Relaxed structures from a DFT study of SiH3SiH2 adsorbed on Si-terminated Mo3Si(110) precovered with 8.9 Si per nm²

They can include metastable forms and reference structures, such as a clean host or a free molecule. Learned potentials proposed many of the starting structures, and made any amorphous part.

A slab (H5Mo48Si38), relaxed in rev-vdW-DF2 with the first 32 atoms held:
91
Lattice="11.9807 0 0 -3.9936 11.2955 0 0 0 25" pbc="T T F"
Si 5.99 0 6
Si 9.984 1.412 6
Si 1.997 2.824 6
Si 5.99 4.236 6
Si -1.997 5.648 6
Si 1.997 7.06 6
Si 5.99 8.472 6
Si -1.997 9.884 6
Mo 0.499 0.706 6.865
Mo 3.494 0.706 6.865
Mo -0.499 3.53 6.865
Mo 8.486 3.53 6.865
Mo 4.493 6.354 6.865
Mo 7.488 6.354 6.865
Mo 0.499 9.178 6.865
Mo 3.494 9.178 6.865
Mo 7.987 0.706 7.729
Mo 5.99 2.118 7.729
Mo 3.994 3.53 7.729
Mo 1.997 4.942 7.729
Mo 0 6.354 7.729
Mo -1.997 7.766 7.729
Mo 7.987 9.178 7.729
Mo 5.99 10.589 7.729
Mo 1.498 2.118 8.594
Mo 10.483 2.118 8.594
Mo 6.489 4.942 8.594
Mo 9.485 4.942 8.594
Mo 2.496 7.766 8.594
Mo 5.491 7.766 8.594
Mo -1.498 10.589 8.594
Mo 1.498 10.589 8.594
Si 0.006 0.005 9.44
Si 3.998 1.4 9.443
Si 3.988 5.651 9.434
Si 7.981 7.062 9.44
Si -0.001 8.483 9.432
Si 3.994 9.877 9.439
Si 7.998 2.823 9.453
Si -0.009 4.236 9.45
Mo 6.538 0.745 10.322
Mo 9.461 0.659 10.324
Mo 5.473 3.47 10.289
Mo 2.517 3.579 10.29
Mo 1.455 6.309 10.312
Mo -1.475 6.403 10.314
Mo -2.547 9.146 10.323
Mo 6.529 9.225 10.311
Mo 2.013 0.73 11.137
Mo 0.006 2.118 11.14
Mo 7.988 4.948 11.141
Mo 5.968 6.317 11.122
Mo 3.987 7.748 11.138
Mo 9.989 3.541 11.165
Mo 1.996 9.176 11.164
Mo 0.002 10.603 11.154
Mo 4.48 2.046 12.072
Mo 7.643 2.181 12.141
Mo 0.367 4.886 12.13
Mo 3.508 5.012 12.063
Mo 8.429 7.63 12.117
Mo -0.425 7.908 12.073
Mo 4.419 10.432 12.112
Mo 7.544 10.718 12.152
Si 2.087 2.95 12.74
Si 5.9 4.112 12.735
Si 6.079 8.506 12.717
Si 6.08 0.136 12.787
Si 9.991 1.393 12.776
Si -1.964 5.723 12.787
Si 1.914 6.929 12.772
Si -2.087 9.791 12.782
Si 7.105 6.114 13.639
Si 4.662 6.602 13.646
Si 3.237 8.794 13.645
Si 3.338 0.438 13.65
Si 0.898 0.929 13.653
Si -0.431 3.078 13.695
Si 8.472 4.011 13.682
Si 0.746 9.545 13.652
Si 5.997 10.574 14.168
Si 8.072 0.811 14.292
Si -0.036 6.396 14.3
Si -2.078 7.794 14.279
H 7.093 8.444 16.23
Si 6.18 9.632 16.308
H 3.031 9.993 16.727
H 3.72 7.658 16.86
Si 4.086 9.059 17.222
H 6.843 10.673 17.157
H 4.17 9.172 18.71

A slab (H5Mo48Si38), relaxed in rev-vdW-DF2 with the first 32 atoms held:
91
Lattice="11.9807 0 0 -3.9936 11.2955 0 0 0 25" pbc="T T F"
Si 5.99 0 6
Si 9.984 1.412 6
Si 1.997 2.824 6
Si 5.99 4.236 6
Si -1.997 5.648 6
Si 1.997 7.06 6
Si 5.99 8.472 6
Si -1.997 9.884 6
Mo 0.499 0.706 6.865
Mo 3.494 0.706 6.865
Mo -0.499 3.53 6.865
Mo 8.486 3.53 6.865
Mo 4.493 6.354 6.865
Mo 7.488 6.354 6.865
Mo 0.499 9.178 6.865
Mo 3.494 9.178 6.865
Mo 7.987 0.706 7.729
Mo 5.99 2.118 7.729
Mo 3.994 3.53 7.729
Mo 1.997 4.942 7.729
Mo 0 6.354 7.729
Mo -1.997 7.766 7.729
Mo 7.987 9.178 7.729
Mo 5.99 10.589 7.729
Mo 1.498 2.118 8.594
Mo 10.483 2.118 8.594
Mo 6.489 4.942 8.594
Mo 9.485 4.942 8.594
Mo 2.496 7.766 8.594
Mo 5.491 7.766 8.594
Mo -1.498 10.589 8.594
Mo 1.498 10.589 8.594
Si 0.004 -0.001 9.437
Si 4 1.405 9.439
Si 3.992 5.654 9.439
Si 7.979 7.06 9.443
Si -0.002 8.477 9.43
Si 3.992 9.879 9.438
Si 8.002 2.827 9.454
Si -0.01 4.237 9.451
Mo 9.459 0.662 10.322
Mo 6.537 0.753 10.313
Mo 5.481 3.47 10.296
Mo 2.519 3.587 10.287
Mo 1.454 6.31 10.315
Mo -1.478 6.395 10.318
Mo -2.542 9.139 10.315
Mo 6.522 9.222 10.321
Mo 2.018 0.737 11.126
Mo 0.007 2.119 11.139
Mo 5.969 6.326 11.132
Mo 3.993 7.753 11.147
Mo -0.004 10.6 11.141
Mo 9.988 3.535 11.171
Mo 7.983 4.942 11.15
Mo 1.993 9.17 11.157
Mo 4.463 2.056 12.072
Mo 0.357 4.887 12.132
Mo 3.509 5.015 12.068
Mo 8.42 7.643 12.115
Mo -0.428 7.902 12.072
Mo 4.414 10.436 12.106
Mo 7.556 10.729 12.118
Mo 7.643 2.169 12.163
Si 6.037 0.122 12.73
Si 2.081 2.959 12.733
Si 5.894 4.109 12.745
Si 10.014 1.372 12.784
Si -1.986 5.721 12.799
Si 1.911 6.928 12.777
Si 6.088 8.563 12.781
Si -2.083 9.796 12.766
Si 0.908 0.939 13.638
Si 7.105 6.121 13.632
Si 4.666 6.615 13.647
Si 3.235 8.798 13.644
Si 0.727 9.544 13.643
Si 3.342 0.429 13.651
Si -0.421 3.071 13.698
Si 8.427 4.002 13.704
Si 8.073 0.629 14.177
Si -0.056 6.385 14.297
Si -2.084 7.802 14.29
Si 6.164 10.612 14.285
Si 7.15 0.582 16.331
H 5.771 1.165 16.256
H 4.342 8.951 16.793
H 1.903 8.981 16.853
H 8 1.493 17.162
Si 3.142 9.712 17.253
H 3.184 9.825 18.744

A slab (H5Mo48Si38), relaxed in rev-vdW-DF2 with the first 32 atoms held:
91
Lattice="11.9807 0 0 -3.9936 11.2955 0 0 0 25" pbc="T T F"
Si 5.99 0 6
Si 9.984 1.412 6
Si 1.997 2.824 6
Si 5.99 4.236 6
Si -1.997 5.648 6
Si 1.997 7.06 6
Si 5.99 8.472 6
Si -1.997 9.884 6
Mo 0.499 0.706 6.865
Mo 3.494 0.706 6.865
Mo -0.499 3.53 6.865
Mo 8.486 3.53 6.865
Mo 4.493 6.354 6.865
Mo 7.488 6.354 6.865
Mo 0.499 9.178 6.865
Mo 3.494 9.178 6.865
Mo 7.987 0.706 7.729
Mo 5.99 2.118 7.729
Mo 3.994 3.53 7.729
Mo 1.997 4.942 7.729
Mo 0 6.354 7.729
Mo -1.997 7.766 7.729
Mo 7.987 9.178 7.729
Mo 5.99 10.589 7.729
Mo 1.498 2.118 8.594
Mo 10.483 2.118 8.594
Mo 6.489 4.942 8.594
Mo 9.485 4.942 8.594
Mo 2.496 7.766 8.594
Mo 5.491 7.766 8.594
Mo -1.498 10.589 8.594
Mo 1.498 10.589 8.594
Si 4 1.408 9.434
Si 3.988 5.659 9.442
Si 7.981 7.054 9.439
Si 0 8.478 9.439
Si 3.994 9.872 9.433
Si -3.988 11.293 9.44
Si 7.996 2.824 9.45
Si -0.011 4.237 9.454
Mo 9.461 0.657 10.315
Mo 6.532 0.75 10.313
Mo 5.47 3.48 10.289
Mo 2.514 3.59 10.289
Mo 1.449 6.314 10.322
Mo -1.474 6.401 10.325
Mo -2.535 9.13 10.309
Mo 6.539 9.209 10.323
Mo 2.019 0.743 11.12
Mo 0 2.112 11.14
Mo 7.981 4.942 11.14
Mo 5.973 6.328 11.133
Mo 0.007 10.608 11.14
Mo 9.978 3.518 11.165
Mo 3.992 7.752 11.154
Mo 1.998 9.179 11.168
Mo 4.478 2.046 12.063
Mo 7.621 2.175 12.132
Mo 0.343 4.879 12.142
Mo 3.507 5.013 12.072
Mo 8.43 7.637 12.146
Mo -0.424 7.927 12.111
Mo 4.419 10.447 12.075
Mo 7.546 10.725 12.117
Si 2.086 2.947 12.734
Si 5.898 4.108 12.738
Si -2.086 9.85 12.712
Si 6.073 0.13 12.772
Si 9.953 1.337 12.788
Si 9.977 5.665 12.78
Si 1.906 6.925 12.786
Si 6.081 8.563 12.782
Si 3.325 0.457 13.647
Si 0.884 0.942 13.639
Si 7.086 6.133 13.646
Si 4.649 6.621 13.649
Si -0.48 3.047 13.683
Si 8.412 3.986 13.698
Si 3.251 8.807 13.655
Si 0.755 9.561 13.661
Si -2.003 7.776 14.158
Si 8.025 0.667 14.299
Si -0.081 6.251 14.299
Si 6.07 10.559 14.281
H -2.883 10.063 16.16
Si -2.341 8.672 16.295
H 6.756 7.419 16.629
H -1.035 8.712 17.023
H 8.511 5.866 17.283
Si 8.061 7.288 17.347
H 7.875 7.684 18.775

A slab (H5Mo48Si38), relaxed in rev-vdW-DF2 with the first 32 atoms held:
91
Lattice="11.9807 0 0 -3.9936 11.2955 0 0 0 25" pbc="T T F"
Si 5.99 0 6
Si 9.984 1.412 6
Si 1.997 2.824 6
Si 5.99 4.236 6
Si -1.997 5.648 6
Si 1.997 7.06 6
Si 5.99 8.472 6
Si -1.997 9.884 6
Mo 0.499 0.706 6.865
Mo 3.494 0.706 6.865
Mo -0.499 3.53 6.865
Mo 8.486 3.53 6.865
Mo 4.493 6.354 6.865
Mo 7.488 6.354 6.865
Mo 0.499 9.178 6.865
Mo 3.494 9.178 6.865
Mo 7.987 0.706 7.729
Mo 5.99 2.118 7.729
Mo 3.994 3.53 7.729
Mo 1.997 4.942 7.729
Mo 0 6.354 7.729
Mo -1.997 7.766 7.729
Mo 7.987 9.178 7.729
Mo 5.99 10.589 7.729
Mo 1.498 2.118 8.594
Mo 10.483 2.118 8.594
Mo 6.489 4.942 8.594
Mo 9.485 4.942 8.594
Mo 2.496 7.766 8.594
Mo 5.491 7.766 8.594
Mo -1.498 10.589 8.594
Mo 1.498 10.589 8.594
Si 0.004 0 9.436
Si 4.001 1.405 9.438
Si 3.991 5.655 9.439
Si 7.979 7.06 9.442
Si -0.001 8.477 9.431
Si 3.991 9.879 9.439
Si 8.002 2.826 9.452
Si -0.01 4.237 9.451
Mo 9.458 0.661 10.324
Mo 6.535 0.751 10.317
Mo 5.48 3.471 10.294
Mo 2.519 3.586 10.287
Mo 1.455 6.31 10.316
Mo -1.477 6.395 10.318
Mo -2.541 9.137 10.313
Mo 6.521 9.222 10.32
Mo 2.017 0.735 11.122
Mo 0.008 2.119 11.139
Mo 7.984 4.944 11.147
Mo 5.969 6.327 11.13
Mo -0.004 10.6 11.141
Mo 9.988 3.535 11.172
Mo 3.993 7.754 11.151
Mo 1.994 9.171 11.164
Mo 4.463 2.054 12.069
Mo 0.358 4.886 12.133
Mo 3.51 5.014 12.068
Mo 8.42 7.643 12.114
Mo -0.427 7.903 12.074
Mo 4.41 10.437 12.111
Mo 7.558 10.727 12.112
Mo 7.645 2.175 12.154
Si 6.038 0.127 12.742
Si 2.083 2.956 12.734
Si 5.894 4.11 12.741
Si 10.017 1.368 12.785
Si -1.985 5.72 12.798
Si 1.911 6.928 12.778
Si 6.088 8.563 12.777
Si -2.084 9.793 12.763
Si 3.334 0.429 13.639
Si 0.905 0.936 13.637
Si 7.104 6.122 13.632
Si 0.729 9.546 13.65
Si -0.416 3.069 13.7
Si 8.424 4.004 13.703
Si 4.668 6.609 13.65
Si 3.246 8.788 13.66
Si 8.082 0.653 14.169
Si -0.058 6.382 14.297
Si -2.085 7.799 14.289
Si 6.172 10.599 14.286
H 5.789 3.502 15.919
H 4.26 1.622 16.154
Si 7.344 0.763 16.391
Si 5.527 2.231 16.66
H 3.033 10.668 16.848
H 8.505 1.275 17.185
H 5.374 2.539 18.115
